{"compound": "ScRhIn", "space_group": "No. 62", "method": "r²SCAN", "Sc-3d N(E_F) per eV per Sc atom": 0.35, "Rh-4d N(E_F) per eV per Rh atom": 0.29, "In-5s N(E_F) per eV per In atom": 0.043, "In-5p N(E_F) per eV per In atom": 0.31}
{"compound": "TiRh3Ga2", "space_group": "No. 65", "method": "r²SCAN", "Ti-3d N(E_F) per eV per Ti atom": 0.65, "Rh-4d N(E_F) per eV per Rh atom": 0.42, "Ga-4s N(E_F) per eV per Ga atom": 0.037, "Ga-4p N(E_F) per eV per Ga atom": 0.18}
{"compound": "Ni2InGa2", "space_group": "P-3m1", "method": "r²SCAN", "Ni-3d N(E_F) per eV per Ni atom": 0.37, "In-5s N(E_F) per eV per In atom": 0.034, "In-5p N(E_F) per eV per In atom": 0.19, "Ga-4s N(E_F) per eV per Ga atom": 0.040, "Ga-4p N(E_F) per eV per Ga atom": 0.19}
{"compound": "SrNi2Ga2", "space_group": "No. 70", "method": "r²SCAN", "Sr-4d N(E_F) per eV per Sr atom": 0.35, "Ni-3d N(E_F) per eV per Ni atom": 0.52, "Ga-4s N(E_F) per eV per Ga atom": 0.047, "Ga-4p N(E_F) per eV per Ga atom": 0.47}
{"compound": "FeCu2Al3", "space_group": "Cmmm", "method": "r²SCAN", "Fe-3d N(E_F) per eV per Fe atom": 0.50, "Cu-3d N(E_F) per eV per Cu atom": 0.060, "Al-3p N(E_F) per eV per Al atom": 0.17}
{"compound": "Y7Pd3", "space_group": "P63mc", "method": "r²SCAN", "Y-4d N(E_F) per eV per Y atom": 1.24, "Pd-4d N(E_F) per eV per Pd atom": 0.15}
{"compound": "Zr2Cr2Si2C", "space_group": "No. 12", "method": "r²SCAN", "Zr-4d N(E_F) per eV per Zr atom": 0.54, "Cr-3d N(E_F) per eV per Cr atom": 0.73, "Si-3p N(E_F) per eV per Si atom": 0.11, "C-2p N(E_F) per eV per C atom": 0.055}
{"compound": "CoPtTe4", "space_group": "No. 12", "method": "r2SCAN+rVV10", "Co-3d N(E_F) per eV per Co atom": 0.26, "Pt-5d N(E_F) per eV per Pt atom": 0.083, "Te-5s N(E_F) per eV per Te atom": 0.009, "Te-5p N(E_F) per eV per Te atom": 0.30}